Calculated properties

When Ca on the Mo site in 3R-molybdenum disulphide is calculated with r2SCAN+rVV10, the net atomic charge of Ca from Bader analysis, defect charge state 0 is 1.34 e, the net atomic charge of Ca from Bader analysis, defect charge state -1 is 1.32 e and the net atomic charge of Ca from Bader analysis, defect charge state -2 is 1.31 e.